Simulation summary

TPSS predicts that VHf$_{2}$N$_{3}$ (I4/mmm) has a density of states within about 0.2 eV of the Fermi energy of 0.341 states/eV per atom, a spin polarization ratio near the Fermi energy of 8.64 % and a max. atomic spin moment m$_{s}$ of 1.411 μ_B.
r2SCAN+rVV10 predicts that Te$_{2}$O$_{3}$Se$_{3}$ (Cmm2) (pressure: 4 GPa) has a density of states within about 0.2 eV of the Fermi energy of 0.580 states/eV per atom.